Calculations on LaYSc2Au4Ga4 (C2/m) with HSE06 yield a ΔEf of -0.9 eV/atom.
Calculations on BaSr3Ca2O6 (C2/m) with r2SCAN+D3(BJ) yield a ΔEf of -3.0 eV/atom.
With r2SCAN, we obtain for Bi2Sn2O7 (C2/m) a ΔEf of -1.4 eV/atom.
With r2SCAN+D3(BJ), we obtain for In2Bi2Se5 (P-3m1) a ΔEf of -0.5 eV/atom.
With r2SCAN+rVV10, we obtain for Ti4Mn (I4/m) a ΔEf of -0.1 eV/atom.
With PBEsol, we obtain for Y2Al2Se (R-3m) a ΔEf of -1.0 eV/atom.
With PBEsol, we obtain for La4BiSbO4 (Cmmm) a ΔEf of -2.7 eV/atom.
With HSE06, we obtain for TiMo2Si2C5 (R3m) a ΔEf of 0.1 eV/atom.
With MS2, we obtain for SrAgSeCl (P4/nmm) (remark: doubtful: it includes the strain energy of another functional's geometry) a ΔEf of -1.5 eV/atom.
Calculations on PbMg3Zn2Se6 (Cm) with WC (remark: doubtful: it includes the strain energy of another functional's geometry) yield a ΔEf of -0.9 eV/atom.
Calculations on Zr2TaB6 (P6/mmm) with MS1 yield a ΔEf of -0.9 eV/atom.
With r2SCAN+SOC, we obtain for Cd4HgZnSe6 (P3m1) a ΔEf of -0.7 eV/atom.
With PBEsol, we obtain for NaSmO2 (I41/amd) a ΔEf of -2.6 eV/atom.
Calculations on LiCuGa2Se3S (P1) with SevenNet-0 (machine-learned potential) yield a ΔEf of -0.7 eV/atom.
With HSE06, we obtain for Nb2W5 (R-3m) (remark: doubtful: it includes the strain energy of another functional's geometry) a ΔEf of -0.1 eV/atom.
With LDA, we obtain for V3PtS3Se5 (P3m1) (remark: doubtful: it includes the strain energy of another functional's geometry) a ΔEf of -0.7 eV/atom.
With optB88-vdW, we obtain for InScTi2Ag2 (I4mm) (remark: doubtful: it includes the strain energy of another functional's geometry) a ΔEf of -0.1 eV/atom.
Calculations on Ge3S4Se2 (P3m1) with rSCAN (remark: doubtful: it includes the strain energy of another functional's geometry) yield a ΔEf of -0.2 eV/atom.
Calculations on Mg2CdO3 (Cmcm) with r2SCAN yield a ΔEf of -2.3 eV/atom.
Calculations on SrTlB2O6 (R-3) with HSE06 yield a ΔEf of -1.9 eV/atom.
With r2SCAN, we obtain for GaB2NAs2 (P3m1) a ΔEf of -0.3 eV/atom.
Calculations on HfSn2C3 (P3m1) with PBEsol yield a ΔEf of 0.4 eV/atom.
With SevenNet-l3i5 (machine-learned potential), we obtain for BaAgAuF6 (C2) a ΔEf of -2.0 eV/atom.
With BLYP+SOC, we obtain for LaPt2Ga (R-3m) (remark: doubtful: it includes the strain energy of another functional's geometry) a ΔEf of -1.0 eV/atom.
With PET-OMat-S (machine-learned potential), we obtain for HfCu4Al3 (P4/mmm) a ΔEf of -0.3 eV/atom.
Calculations on SiO2 (P1) with HSE06 (remark: doubtful: it includes the strain energy of another functional's geometry) yield a ΔEf of -2.9 eV/atom. When SiO2 (α-quartz) is measured, the formation enthalpy is -910.7 kJ/mol (298 K, assessed for consistency with phase equilibria).
With PET-MAD-S 1.6 (machine-learned potential), we obtain for B6NP5 (P3m1) a ΔEf of -0.4 eV/atom.
Calculations on Zr2SnS2Se4 (P3m1) with HSE06+D3(BJ) yield a ΔEf of -1.3 eV/atom.
Calculations on ordered PdTeI0.5Br1.5 (Pm) with r2SCAN+D3(BJ) yield a ΔEf of -0.5 eV/atom.
With AM05, we obtain for Sc2ZnIn (Fm-3m) a ΔEf of -0.4 eV/atom.
With r2SCAN+SOC, we obtain for Sn5Si3 (Cm) a ΔEf of 0.1 eV/atom.
Calculations on YScCdAg (F-43m) with rSCAN yield a ΔEf of -0.3 eV/atom.